Calculations on a vacuum-separated HfO₂ (001) slab containing 6 cation layers and constructed from the monoclinic structure (space group P21/c) (2×1, no adsorbates, 1 Al_Hf + 1 F_O / 53 Å², dopants in the outermost cation layer) with r²SCAN+rVV10 (remark: not checked against measurements; includes a lasting rearrangement of the host; the k-mesh can miss a band edge) yield a vacuum level on the side nearer the dopants minus the valence band edge energy of 8.01 eV, an ionization energy at the surface far from the dopants of 7.41 eV, an electron affinity of the surface near the dopants of 3.83 eV, an electron affinity of the far surface of 3.22 eV and a calculated E_gap (counting any surface states) of 4.19 eV. Calculations on the reaction O-AlEt2* + H → O-AlEt* + C2H6 (ligand's removal by a hydrogen atom; following O-H* + AlEt3 → O-AlEt2* + C2H6; the grafted Al is bonded to one O and one OH of the surface) on (101) surface of α-cristobalite SiO₂ with 4.9 Q³ silanols per nm² (in-plane supercell area of 1.63 nm²) with RPBE//r²SCAN+rVV10 (remark: not checked against measurements) yield an energy barrier relative to the adsorbed reactants of 0.69 eV, an E(TS) − E(separated reactants) of 0.75 eV, an activation barrier for the reverse reaction, starting from the adsorbed products of 2.07 eV and an overall energy barrier including desorption (largest rise from any state to a subsequent one) of 0.75 eV. Calculations on a C atom (bonded to H, 2 C and Co; one of 5 alike) of intact adsorbed CoCp(CO)2 on ZrO₂(1̄11) (monoclinic, hydroxylated, bridging OH at 4.5 nm⁻²) (adsorbate coverage of 0.75 per nm²) with r²SCAN ΔSCF on r²SCAN+rVV10 geometries (remark: not checked against measurements) yield a core-level C 1s binding-energy shift (relative to C bonded to H, 2 C and Co in gaseous CoCp(CO)2) of -0.49 eV, an initial-state part of the C 1s shift (relative to C bonded to H, 2 C and Co in gaseous CoCp(CO)2) of 0.48 eV and a final-state (screening) part of the C 1s shift (relative to C bonded to H, 2 C and Co in gaseous CoCp(CO)2) of -0.97 eV. Calculations on an O atom (bonded to 3 Ga; 2.02 Å from the defect) at interstitial H (charge +1; as a hydroxyl; nearest metals Ga at 2.4 Å, Ga at 2.5 Å, Ga at 2.7 Å, Ga at 2.7 Å and In at 3.5 Å) in amorphous In-Ga oxide (In:Ga = 1:5) with r2SCAN meta-GGA (remark: not checked against measurements; a learned potential made the glass; includes a lasting rearrangement of the glass; without the cell's charged background, about 0.2 eV higher per unit of positive charge; with the core hole its sign may differ) yield an initial-state O 1s core-level binding energy shift relative to the O average in the defect-free film of 0.68 eV and a defect-induced initial-state shift in the O 1s binding energy of the same atom of 0.39 eV. Calculations on atomic hydrogen occupying a subsurface interstice of the stepped Rh(211) facet (least strongly bound atom of the H adlayer (15.5 nm⁻², 11 per cell), lowest-energy site at a depth of 2.15 to 4.3 Å, other adatoms remaining on the surface) with r²SCAN+rVV10 on rescaled rev-vdW-DF2 geometries (remark: the same calculation in rev-vdW-DF2 missed its lab check on pure metals; the slab may have a lower magnetic state) yield an energy with respect to surface-adsorbed H of 0.68 eV. With B3LYP-D4/C-PCM, we obtain for the third transition state in the aqueous cleavage of the Si-O bond of Si(OH)F2-OSiH3 (a cluster model of SiO2) by water (4 further explicit waters, in pure water, associative path; at this point: H transfer) a silicon–oxygen separation along the bond to the leaving group of 1.839 Å and an imag. freq. (abs. value) of 495 cm-1. Calculations on the recoil ejection of ZnCl from the surface of reconstructed amorphous InGaZnO₄ with OH, plus 3.4 HCl per nm² (ZnCl recoiling as a unit along the outward normal, bound to the surface by 2 Zn–O bonds, its Zn initially 1.08 Å below the uppermost atom, 1.16 nm² supercell at 0 K) with r2SCAN meta-GGA (remark: not checked against measurements; a learned potential made the glass) yield an energy required to fully detach neutral ZnCl without re-optimisation of either fragment of 6.15 eV. Calculations on the reaction Cu(hfac)2* → Cu(CF3C(O)CC(CF3)O)(hfac)* + H* on Al/Cu-terminated θ-CuAl2(101) (hfac: hexafluoroacetylacetonate) with harmonic transition-state theory on RPBE//rev-vdW-DF2 (remark: the surface itself rearranges; the barrier may be far too high, as the path may not begin at the reactant's lowest pose; it probably has a faster way to split) yield a log10 of the reverse rate constant in s⁻¹ at 300 °C, per site at unit coverages of 3.7 and a log10 of the reactive sticking coefficient at 300 °C of -4.5. With r2SCAN meta-GGA, we obtain for a beryllium–phosphorus defect pair (BeSi–PSi) in 4H-SiC (P6₃mc) (4H polytype, charge -1, Cs symmetry, atom: the defect's P, with 4 C as neighbours) a largest principal self-force constant with all other atoms frozen of 33.6 eV/Å², a second-largest eigenvalue of the single-atom Hessian (all other atoms frozen) of 29.9 eV/Å² and an on-site force constant along the softest direction (all other atoms fixed) of 27.1 eV/Å². With HSE06 ΔSCF on r²SCAN geometries, we obtain for an O atom (neighbours Ga at 1.83 Å (which has 4 O), Ga at 1.91 Å (4 O), Zn at 2.00 Å (5 O); 2.59 Å from the defect) at an O vacancy (charge 0; the missing O was bonded to 3 Ga; nearest metals Ga at 1.5 Å, Ga at 1.8 Å, Ga at 2.4 Å, Zn at 3.2 Å and Ga at 3.5 Å) in amorphous oxide of Ga and Zn in the atomic ratio 5:1 (remark: not checked against measurements; a learned potential made the glass) an O 1s chemical shift in binding energy, referenced to the average of all O sites in the defect-free film of 0.29 eV. Calculations on the reaction TiCl3* → TiCl2* + Cl* (further dissociation; following TiCl4 → TiCl3* + Cl*; the grafted Ti is bonded to two O of the surface) on bare wz-ZnO(101̄0) surface (A = 1.34 nm² per surface cell) with ωB97M-V//r²SCAN+rVV10 (remark: not checked against measurements) yield a forward activation energy of 0.39 eV and a reverse barrier of 1.09 eV. With HSE06 on r²SCAN geometries, we obtain for a Ga atom (neighbours O at 1.81, 1.89 and 1.90 Å; H at 1.61 Å; nearest metal In at 3.02 Å; 1.61 Å from the defect) at an O vacancy holding one H (charge 0; as H on metal; the missing O was bonded to 2 In and 2 Ga; nearest metals In at 1.8 Å, Ga at 2.1 Å, In at 2.5 Å, Ga at 2.9 Å and In at 3.0 Å) in amorphous In-Ga oxide (In:Ga = 2:1) (remark: not checked against measurements; a learned potential made the glass; it may ionize in a larger cell; this method's Ga and In couplings were 30 to 70% too small in two measured radicals; the isotropic part lacks core polarization; this form is never the stable one in HSE06) an isotropic ⁶⁹Ga hyperfine interaction A_iso of 331 MHz, a smallest-magnitude principal component of the ⁶⁹Ga HFC tensor of 311 MHz, a ⁶⁹Ga hyperfine principal value (intermediate in magnitude) of 312 MHz and a ⁶⁹Ga hyperfine coupling Azz (largest-magnitude principal value) of 370 MHz. Calculations on titanium-site gold (AuTi) in hexagonal TiB₂ (P6/mmm) with optB86b-vdW on r²SCAN geometries (remark: not checked against measurements; may not be converged with the cell's size) yield a dissolution energy of Au with elemental bulk Au and Ti as reference states of 7.44 eV. With HISS, we obtain for a beryllium–vacancy defect pair (BeGa–VN) in wurtzite GaN (P6₃mc) (total magnetic moment 0 μB for q = +2 and 1 μB for q = +1) (remark: one charge is never the lowest (negative U)) a configuration-coordinate difference ΔQ between the q = +2 and q = +1 equilibrium geometries of 4.00 amu^½ Å and a maximum displacement of any atom between the q = +2 and q = +1 geometries of 0.26 Å. With ωB97M-V//ωB97X-D3(BJ), we obtain for the gas-phase protolysis Pt(CH2CHCH2)2 + CH3C(O)OH → Pt(CH2CHCH2)(CH3C(O)O) + CH3CHCH2 (remark: this method missed its lab check on transition metals' reaction enthalpies) an enthalpy of reaction at 298 K of -9.8 kJ mol⁻¹, a molar Gibbs energy change on reaction at 100 °C and a pressure of 1 bar of -15.3 kJ mol⁻¹, a molar Gibbs energy change on reaction at 200 °C and a pressure of 1 bar of -16.3 kJ mol⁻¹, a molar Gibbs energy change on reaction at 300 °C and a pressure of 1 bar of -17.2 kJ mol⁻¹ and a molar Gibbs energy change on reaction at 400 °C and a pressure of 1 bar of -18.0 kJ mol⁻¹. Calculations on the F-43m phase of ZnSe with Ga-for-Zn substitution at 6.25% of the Zn positions (doping level 1.4×10²¹ cm⁻³) (neutral dopants arranged periodically, fixed undoped r2SCAN cell, without spin-orbit interaction) with TASK on r²SCAN geometries (remark: not checked against measurements; its carriers are neither clearly free nor bound) yield a calculated average majority-spin in-gap impurity band energy relative to the VBM of 2.44 eV, a calculated minimum energy E_min of the impurity-derived majority-spin gap states (vs. VBM) of 2.09 eV, a calculated in-gap impurity band (IB) upper edge for majority spin (VBM = 0) of 2.50 eV, a fractional occupancy f of the majority-spin impurity band within the gap of 100 %, a weight of the majority-spin in-gap impurity states on the Ga site of 37 % and a fraction of the majority-spin in-gap impurity band localized on the nearest neighbors of Ga of 47 %. With HSE06 ΔSCF on r²SCAN geometries, we obtain for a Zn atom (neighbours O at 1.88, 1.90 and 2.03 Å; H at 1.65 Å; nearest metal Zn at 2.90 Å; 1.65 Å from the defect) at an O vacancy holding one H (charge +1; as H on metal; the missing O was bonded to 1 In and 2 Zn; nearest metals Zn at 1.8 Å, In at 2.1 Å, Zn at 2.4 Å, Zn at 3.4 Å and Zn at 3.5 Å) in amorphous oxide of In and Zn in the atomic ratio 1:1 (remark: not checked against measurements; a learned potential made the glass; the structure isn't a minimum in HSE06; without the cell's charged background, about 0.2 eV higher per unit of positive charge) a Zn 2p chemical shift in binding energy, referenced to the average of all Zn sites in the defect-free film of 0.36 eV. Calculations on amorphous Ni55W45 with r2SCAN meta-GGA (remark: not checked against measurements; a learned potential made the glass) yield a density of 14.75 g/cm³ and a rough bulk modulus of 280 GPa. With HSE06-D3(BJ)//r²SCAN+rVV10, we obtain for the reaction SiH4(g) + Cl* → H* + SiH3Cl(g) (exchange with a surface group; the two bonds swap partners) at a surface Ge atom next to Ge on Cl-covered Si(001)-2×1 (2.36 nm² cell) (remark: not checked against measurements; a higher saddle may lie on the way; other bonds change too; the saddle covers only a later part of the step; the saddle covers only part of the step) an Ea,rev (from adsorbed products) of 1.37 eV. With r2SCAN meta-GGA, we obtain for V_O + F near the interface of o-Hf₀.₅Zr₀.₅O₂(100) on amorphous SiO₂ (within orthorhombic-phase Hf₀.₅Zr₀.₅O₂ at a distance of 5.9 Å from interface 1) (remark: one site in one model; the same calculation in HSE06 missed its lab check) a Fermi energy, from the orthorhombic Hf₀.₅Zr₀.₅O₂ VBM, at which charge states +1 and 0 are equally stable of 4.33 eV. Calculations on a parallel bilayer of CdI₂-type ZnCl₂ in AbC BcA stacking (site letters run upward through the stack, cations lowercase and anions uppercase) with DFT-LDA (remark: not checked against measurements) yield a ΔE relative to AbC AbC stacking of 0.52 meV per unit cell, an interlayer distance between facing atomic planes of 3.005 Å, an interlayer C-mode frequency (rigid-layer approximation) of 16.2 cm-1 and an interlayer breathing mode frequency in the rigid-layer approximation of 35.2 cm-1. Calculations on the reaction CH3CHCHCH2* → CH2CHCHCH2* + H* on Ir(100) with harmonic transition-state theory on r²SCAN+rVV10//rev-vdW-DF2 (remark: the same calculation in rev-vdW-DF2 missed its lab check on barriers) yield a 200 °C forward rate constant, log10(k/s⁻¹) of 10.0, a 300 °C forward rate constant, log10(k/s⁻¹) of 10.4, a 400 °C forward rate constant, log10(k/s⁻¹) of 10.7 and a log10 of the reverse rate constant in s⁻¹ at 300 °C, per site at unit coverages of 3.4. Calculations on the reaction Mo(N(CH3)2)4* → Mo(N(CH3)2)3* + N(CH3)2* on Si-terminated tetragonal MoSi2(112) with rev-vdW-DF2 (remark: this method puts whole depositions too far uphill) yield an energy change of the surface reaction, each species adsorbed on its own of -2.41 eV. With HSE06 hybrid DFT, we obtain for hafnium-site copper (CuHf) in hafnon (HfSiO₄) (q = 0, S = 3/2, approximate Cs symmetry) (remark: a lower, rearranged state exists; the ground state is unsure) a spin population summed over all Cu atoms of 1.08 electrons, a spin population summed over all Hf atoms of -0.01 electrons, a spin population summed over all O atoms of 1.94 electrons and a spin population summed over all Si atoms of -0.01 electrons. Calculations on an In atom (bonded to 5 O; to 6 O without the defect; 2.38 Å from the defect) at an O vacancy holding one H (charge -1; as H on metal; the missing O was bonded to 1 In, 1 Ga and 2 Zn; nearest metals Ga at 1.8 Å, Zn at 1.8 Å, In at 2.4 Å, Zn at 2.4 Å and Ga at 2.6 Å) in amorphous InGaZnO_x (In/Ga/Zn molar ratio 3/2/1) with LAK on r²SCAN geometries (remark: such values missed their lab check, which had only other elements; a learned potential made the glass; it may ionize in a larger cell; metals trap two of the electrons, and in HSE06 such forms are almost never as stable as charge +1) yield a C_Q (e²qQ/h) of ¹¹⁵In of -142 MHz. With rev-vdW-DF2, we obtain for the reaction Hf(N(CH3)2)4(NH)* → Hf(HN(CH3)2)(N(CH3)2)3N* on Hf/N-terminated HfN(100) (remark: this method puts whole depositions too far uphill) an energy change of the surface reaction, each species adsorbed on its own of 0.73 eV. Calculations on non-polar orthorhombic (Pbcn) Hf0.75Zr0.25O2 with Ge on 6.25% of the cation sites (stress-free, one quasi-random Hf23Zr7Ge2O64 cell) with r²SCAN+rVV10 yield a Ge effective coordination number of 5.9, a mean bond distance of Ge to its bonded neighbours of 1.917 Å, a Hf effective coordination number of 5.8, a mean bond distance of Hf to its bonded neighbours of 2.079 Å, a Zr effective coordination number of 5.8 and a mean bond distance of Zr to its bonded neighbours of 2.097 Å. With r2SCAN meta-GGA, we obtain for an O vacancy with added 2 F near the interface of La-doped HfO2/SiO2 on Si(001) (0.2 Å into amorphous HfO₂ from interface 2 = first SiO₂/HfO₂ boundary) (remark: one site in one model; includes a wider rearrangement of the stack; a lower structure may be missing; not checked against measurements) a dissociation energy into 2 free F atoms, Fermi level at the VBM of Si of 9.75 eV, an Eb relative to 2 isolated F atoms (Eb > 0 if bound), EF at midgap of Si of 10.51 eV and a binding energy relative to 2 free F atoms (positive if bound), Fermi level at the CBM of Si of 11.27 eV. Calculations on an In atom (bonded to 6 O at 2.12 to 2.30 Å) (the lower in coupling of 2 such) in amorphous InGaZnO_x (In/Ga/Zn molar ratio 2/1/3) (melt-quench model no. 3, without defects) with HSE06 on r²SCAN geometries (remark: such values missed their lab check, which had only other elements; a learned potential made the glass) yield a C_Q (e²qQ/h) of ¹¹⁵In of 177 MHz. With r²SCAN+rVV10, we obtain for a parallel bilayer of GaSe in AbbA BccB stacking (under a vertical pressure of 1 GPa, sites lettered from the bottom, anions in capitals) (remark: not checked against measurements) an E_VBM − E_vac (top-side vacuum, k at 0.14 of Γ→K) of -5.658 eV, a layer-projected weight of the valence band maximum (VBM) on layer 1 from the bottom of 49 %, a layer-projected weight of the valence band maximum (VBM) on layer 2 from the bottom of 51 %, an E_CBM(Γ) − E_vac (top side) of -3.695 eV, a proportion of the conduction-band-edge state localised in layer 1 from the bottom of 51 % and a proportion of the conduction-band-edge state localised in layer 2 from the bottom of 49 %. Calculations on the second intermediate in the aqueous cleavage of the Si-C bond of SiF3-C≡CH (a cluster model of a low-k film, as made or after a plasma) by water (3 further explicit waters, in pure water, associative path; at this point: adduct) with B3LYP-D4/C-PCM yield a silicon–carbon separation along the bond to the leaving group of 1.846 Å, a Si–O bond distance (new bond) of 1.685 Å and an angle between the newly formed bond and the leaving-group bond of 121 deg. Calculations on antipolar orthorhombic (Pbca) ZrO2 with Al on 6.25% of the cation sites and W on 3.12% of the cation sites (stress-free, one quasi-random Zr29Al2WO64 cell) with r²SCAN+rVV10 yield an Al effective coordination number of 5.3, a mean bond distance of Al to its bonded neighbours of 1.960 Å, a Zr effective coordination number of 6.8, a mean bond distance of Zr to its bonded neighbours of 2.145 Å, a W effective coordination number of 6.4 and a mean bond distance of W to its bonded neighbours of 1.969 Å.